{"compound": "the aqueous cleavage of the Si-Si bond of SiHF2-SiH3 (a cluster model of silicon) by NH2O⁻", "system": "3 further explicit waters, etchant at 1 mol/L, associative path", "method": "LC-ωPBE-D3(BJ)/SMD//B3LYP-D4", "remark": "this method missed its lab check; in ωB97M-V/SMD it lies below a neighboring minimum, so is no barrier from that side", "Gibbs energy of the second transition state relative to the separated reactants (Si-O forms, 25 °C) [kJ/mol]": -14.5, "Gibbs energy of the third transition state relative to the separated reactants (H transfer, 25 °C) [kJ/mol]": -14.9}
{"compound": "paraguanajuatite (dibismuth triselenide)", "system": "F_i defect, chemical potentials referenced to the elemental phases", "method": "rev-vdW-DF2 with HSE06 band edges", "remark": "a lower state may be missing; not checked against measurements", "formation energy with Fermi level in mid gap [eV]": -1.83, "most stable charge with Fermi level in mid gap [e]": -1}
{"compound": "I/Ru(10-10) with 4.4 I atoms nm⁻² adsorbed on the originally clean surface", "system": "in-plane supercell area: 0.92 nm2", "method": "r²SCAN+rVV10", "remark": "r2SCAN+rVV10's magnetism here may be an artefact; this method missed its lab check on level shifts", "work function [eV]": 4.78, "change in work function from the unmodified surface [eV]": -0.08}
{"compound": "As-on-Ga substitution close to the HfO2/GaAs(110) heterointerface", "system": "4.9 Å into the GaAs from interface 2, lower (110) GaAs surface against HfO2, 4 As nearest neighbours", "method": "r²SCAN", "remark": "one site in one model; one charge is only metastable; the same calculation in HSE06 missed its lab check", "transition level above valence band of GaAs (0/-1) [eV]": 1.31, "transition level above valence band of GaAs (0/-2) [eV]": 1.02}
{"compound": "cleavage by H3PO4 in water of the Si-O bond linking Si(CH2Cl)(CH3)2 and OSiH3 in a cluster model of a silylated oxide or low-k film", "system": "reactants plus 3 explicit H2O, etchant conc. 1 M, direct non-adduct route", "method": "r²SCAN-D4/SMD//B3LYP-D4", "remark": "this method missed its lab check; the change with temperature is unreliable", "log10 of the Eyring rate per bond in s⁻¹ (80 °C, 1 mol/L of etchant)": -3.8, "log10 of the Eyring rate per bond in s⁻¹ (160 °C, 1 mol/L of etchant)": -2.6}
{"compound": "zinc-blende InP", "space_group": "F-43m", "system": "Cu on In's site", "method": "DD-RSH-CAM", "remark": "a charge may not be stable; this method missed its lab check on levels", "emission width at 300 K (hole capture at charge -2) [eV]": 0.24}
{"compound": "α-aluminum(III) oxide", "space_group": "R-3c, rhombohedral", "system": "C_O–Cl_O, charge 0, spin 1/2, about C1 symmetry, nucleus: C with 4 Al at 1.90 to 1.97 Å, part of the defect and with the most spin", "method": "DD-PBE0 on HSE06 geometries", "isotropic ¹³C hyperfine coupling a [MHz]": 40.9, "axial ¹³C hyperfine coupling b (A∥ = a + 2b) [MHz]": 65.4, "net spin on the atom (in its Voronoi cell) [electrons]": 0.738}
{"compound": "anatase (titanium(IV) oxide)", "system": "Ge_Ti defect, total magnetic moment 1 μB for q = +1 and 0 μB for q = 0", "method": "HSE06", "remark": "from an extrapolated curve; such values missed their lab check", "relaxation energy (charge +1, from the geometry of charge 0) [eV]": 1.07, "Huang Rhys factor (charge +1, from the geometry of charge 0)": 24}